Simulation summary

Crystal  Symmetry  Case  Functional  Remark  Result
Ir2GaSb  P-6m2  -  LDA  -  calculated band gap 0.00 eV
rhombohedral BaSc2SnO6  #155  -  r2SCAN  doubtful  hole mass (harmonic mean over directions) 1.895 m_e
tetragonal LaAlSi  #109  -  PBEsol+D3(BJ)  -  lowest optical phonon at the zone centre (negative if imaginary) 116.5 cm⁻¹
SnCO4  Cc  +2% biaxial strain in the (001) plane  PET-MAD-S 1.6+D3(BJ) (machine-learned potential)  -  energy relative to the unstrained cell 3.330 meV/atom; mean in-plane stress, positive in tension 2.196 GPa